NiTi(PO4)2 [P21/c] by r²SCAN+U => surface V_O formation energy 3.44 eV
gadolinium tungstate (Gd2W3O12) [Pbcn] by DFT-r2SCAN => surface V_O formation energy 4.59 eV
Zr11VO24 (zirconium vanadium oxide) [P1] by r²SCAN+U => surface V_O formation energy 3.27 eV